Simulation summary

Sc₄RuCu₃ in Im3̄m by DFT (r2SCAN) -> magnetic moment per atom 0.00 μB/atom
Ba₈GeW₁₆O₅₁(TeO₃)₇ in Cm by DFT (r2SCAN) -> magnetic moment per atom 0.00 μB/atom
Cu3FeS4 in P3m1 by DFT (r2SCAN) -> magnetic moment per atom 0.00 μB/atom
CuCrAs₂S₆ in C2 by r2SCAN+rVV10 (remark: the magnetic order is undecided) -> magnetic moment per atom 0.00 μB/atom
Tb₅GeTe₅ in C2/m by DFT (r2SCAN) (remark: 4f moments left out) -> magnetic moment per atom 0.00 μB/atom
Zr₁₅PoO₃₂ in P1 by DFT (r2SCAN) -> magnetic moment per atom 0.00 μB/atom
NaScSe2 in R-3m by r2SCAN+rVV10 -> magnetic moment per atom 0.00 μB/atom
monoclinic gadolinium molybdate by r2SCAN+U (remark: the magnetic order is undecided) -> magnetic moment per atom 0.82 μB/atom